orthorhombic Y5SbBi4 (Immm), V_Bi (q = 0) center (site 1 of 2), 30-atom simulation cell
functional: PBEsol
mean density of states in a window of roughly ±0.4 eV centred on EF: 0.270 states/eV per atom

C11b AlCr2
functional: HSE06
mean density of states in a window of roughly ±0.4 eV centred on EF: 0.465 states/eV per atom

trigonal SnIn6Au2 (P-3m1), V_Sn (q = 0) center, 36-atom simulation cell
functional: r2SCAN
mean density of states in a window of roughly ±0.4 eV centred on EF: 0.371 states/eV per atom

hexagonal Sn3Rh2RuMg3 (P-62m), Mg_i (q = 0) center, 27-atom simulation cell
functional: r2SCAN+SOC
mean density of states in a window of roughly ±0.4 eV centred on EF: 0.407 states/eV per atom

trigonal InVTiC (P-3m1)
functional: r2SCAN
mean density of states in a window of roughly ±0.4 eV centred on EF: 0.519 states/eV per atom

hexagonal LaMg6Ca (P-6m2), Ag_Mg center (site 1 of 2), 1 of 36 replaced
functional: EV93
remark: doubtful: the cells may differ in a second way, such as a distortion that only some of them made, so their differences needn't come from the stated change
mean density of states in a window of roughly ±0.4 eV centred on EF: 0.677 states/eV per atom

tetragonal Zn4FeSc5 (P4/mmm)
functional: OFR2
mean density of states in a window of roughly ±0.4 eV centred on EF: 0.759 states/eV per atom

CuAl2-type FeGe2, Mn_Fe center, 1 of 8 replaced
functional: r2SCAN+rVV10
mean density of states in a window of roughly ±0.4 eV centred on EF: 0.399 states/eV per atom
spin polarization around the Fermi energy: -2.95 %
total magnetization of the cell: 13.97 μB
largest local spin magnetic moment μ_spin: 2.486 μB

CsCl-type CoSi (Pm-3m)
functional: r2SCAN
mean density of states in a window of roughly ±0.4 eV centred on EF: 0.493 states/eV per atom
spin polarization around the Fermi energy: -63.56 %
largest local spin magnetic moment μ_spin: 0.966 μB

V3Al (Cmmm), neutral Al vacancy, 36-atom cell
functional: r2SCAN
mean density of states in a window of roughly ±0.4 eV centred on EF: 1.143 states/eV per atom

tetragonal Al4NiPt3 (P4/mmm), V_Pt (q = 0) center (14-fold site), 32-atom simulation cell
functional: vdW-DF2
mean density of states in a window of roughly ±0.4 eV centred on EF: 0.350 states/eV per atom

Ti4VAl2C3 (R3m), Si substituting for C (site 2 of 3), 1 in 12
functional: r2SCAN
mean density of states in a window of roughly ±0.4 eV centred on EF: 0.415 states/eV per atom

hexagonal ZnBaSi (P63/mmc), Ga_Si center, x_Ga = 25%
functional: r2SCAN+SOC
mean density of states in a window of roughly ±0.4 eV centred on EF: 0.430 states/eV per atom

rhombohedral Pt3MnSb8 (R-3), H_i (q = 0) center, 24-atom simulation cell
functional: N12
remark: not the ground state
mean density of states in a window of roughly ±0.4 eV centred on EF: 0.422 states/eV per atom
spin polarization around the Fermi energy: -33.54 %
total magnetization of the cell: 3.92 μB
largest local spin magnetic moment μ_spin: 2.432 μB

orthorhombic Ag4Ba2SbAs3 (C222), Pb_As center (5-fold site), 1 of 9 replaced
functional: PBEsol
mean density of states in a window of roughly ±0.4 eV centred on EF: 0.347 states/eV per atom

tetragonal PtRh2Cr (P4/mmm), Pd_Rh center, 1 of 16 replaced
functional: PBEsol
mean density of states in a window of roughly ±0.4 eV centred on EF: 1.029 states/eV per atom
spin polarization around the Fermi energy: 42.80 %
total magnetization of the cell: 13.47 μB
largest local spin magnetic moment μ_spin: 2.146 μB

Ag2InSnTe4 (I-42m)
functional: mBEEF
mean density of states in a window of roughly ±0.4 eV centred on EF: 0.270 states/eV per atom

InCoF6 (R-3), Pb substituting for In, 1 in 4
functional: r2SCAN+SOC
remark: doubtful: the run may have ended in a false, metastable or unconverged electronic or spin state
mean density of states in a window of roughly ±0.4 eV centred on EF: 0.235 states/eV per atom

monoclinic CuRhSe4 (P2/m), Fe_Cu center, 1 of 4 replaced
functional: PBEsol
remark: doubtful: this method may have relaxed the cell to another structure than the given one
mean density of states in a window of roughly ±0.4 eV centred on EF: 0.434 states/eV per atom
spin polarization around the Fermi energy: -25.80 %
total magnetization of the cell: 1.314 μB
largest local spin magnetic moment μ_spin: 1.380 μB

rhombohedral Fe6ScGe4 (R-3m), Sb_Ge center (10-fold site), 1 of 16 replaced
functional: r2SCAN
remark: not the ground state
mean density of states in a window of roughly ±0.4 eV centred on EF: 0.506 states/eV per atom
spin polarization around the Fermi energy: -25.67 %
total magnetization of the cell: 62.84 μB
largest local spin magnetic moment μ_spin: 2.800 μB

trigonal TiHf2C3 (P-3m1), Hf_Ti (q = 0) center, 48-atom simulation cell
functional: PBEsol
mean density of states in a window of roughly ±0.4 eV centred on EF: 0.160 states/eV per atom

tetragonal Cu2Pd3 (I4/mmm)
functional: PBEsol
mean density of states in a window of roughly ±0.4 eV centred on EF: 1.131 states/eV per atom
GH: 57.11 GPa
Hill-averaged Young's modulus: 155.7 GPa
Poisson's ratio (Voigt–Reuss–Hill average): 0.363
speed of sound (longitudinal, polycrystalline): 4.889 km s⁻¹
shear sound speed (polycrystalline): 2.266 km s⁻¹

triclinic In6Ag2Au5Sb2 (P1), In_Sb (q = 0) center (4-fold site), 30-atom simulation cell
functional: HSE06
mean density of states in a window of roughly ±0.4 eV centred on EF: 0.282 states/eV per atom

monoclinic NiIr3Fe4 (C2/m), Co_Ir center (next to 8 Fe and 4 Ni), 1 of 12 replaced
functional: r2SCAN
remark: not the ground state
mean density of states in a window of roughly ±0.4 eV centred on EF: 1.042 states/eV per atom
spin polarization around the Fermi energy: -10.25 %
total magnetization of the cell: 52.79 μB
largest local spin magnetic moment μ_spin: 2.903 μB